First-principles data

Q: What does LAK on r2SCAN geometries give for a Ga atom (bonded to 4 O at 1.80 to 1.89 Å) (the lower in coupling of 2 such) in low-density amorphous structure of InGaZnO$_4$ at 5.24 grams per cubic centimetre (defect-free, melt-quenched sample 2) (remark: such values missed their lab check; a learned potential made the glass; the sign means little, as η is near 1)?
A: The ⁷¹Ga quadrupole coupling C_Q (eQV_zz/h) is -17.6 MHz.